DFT results

PET-OMAD-S+D3(BJ) (machine-learned potential) predicts that P substituting for S (site 3 of 6) in Sb3AsS6 (P21/m) (1 in 24) has a substitution energy of 1.6 eV. hybrid DFT (HSE06) predicts that a substitutional Ga impurity at the Al site (Ga(Al)) in Al2YZn2 (#139) (1 in 10) has a substitution energy of 0.0 eV. r²SCAN-L predicts that a substitutional Ti impurity at the Sc site (Ti(Sc)) (site 1 of 3) in MgPt2Sc3 (#26) (1 in 12) (remark: doubtful: it includes the strain energy of another functional's geometry) has a substitution energy of 0.9 eV. r²SCAN+SOC gives a substitutional Au impurity at the Pd site (Au(Pd)) in beta-CuPd (1 in 16) a substitution energy of -0.2 eV. r²SCAN+SOC predicts that a substitutional Hf impurity at the La site (Hf(La)) in FeLaP2Ru (#119) (1 in 5) has a substitution energy of 2.5 eV. r²SCAN+rVV10 gives a substitutional Ni impurity at the Rh site (Ni(Rh)) in AsRhS (#29) (1 in 8) (remark: doubtful: it includes the strain energy of another functional's geometry) a substitution energy of 1.4 eV. PET-OMAD-S (machine-learned potential) gives a substitutional Ge impurity at the Si site (Ge(Si)) in Cu7Si (#225) (1 in 4) a substitution energy of 0.4 eV. N12 gives a substitutional Cd impurity at the In site (Cd(In)) (12-fold site) in In4Rh2Sc3 (#174) (1 in 12) a substitution energy of 0.6 eV. DFT (PBEsol) gives Ag substituting for Cu in IrCuIn4 (Fmmm) (1 in 4) a substitution energy of -0.1 eV. MS0 gives a substitutional As impurity at the W site (As(W)) in BaO4W (#15) (1 in 4) (remark: doubtful: it includes the strain energy of another functional's geometry) a substitution energy of 5.3 eV. r²SCAN+rVV10 predicts that Li on a lattice site (Li(Cr)) (14-fold site) in A15 Cr (1 in 32) has a substitution energy of 2.4 eV. DFT (r2SCAN) predicts that a substitutional As impurity at the Si site (As(Si)) (site 1 of 2) in ordered MoCoGe0.25Si0.75 (#5) (1 in 9) has a substitution energy of 2.2 eV. r²SCAN+SOC gives a substitutional Au impurity at the Ag site (Au(Ag)) in Ag3Pt (#221) (1 in 24) (remark: doubtful: it includes the strain energy of another functional's geometry) a substitution energy of -0.1 eV. hybrid DFT (HSE06) predicts that a substitutional Sc impurity at the Zr site (Sc(Zr)) in InNiRuZr (#216) (1 in 8) has a substitution energy of -0.2 eV. hybrid DFT (HSE06) gives a substitutional Zr impurity at the Y site (Zr(Y)) in B2 InY (1 in 16) (remark: doubtful: it includes the strain energy of another functional's geometry) a substitution energy of 1.0 eV. hybrid DFT (HSE06) predicts that a substitutional Bi impurity at the Si site (Bi(Si)) in Pd13Si2 (#2) (1 in 4) has a substitution energy of 1.5 eV.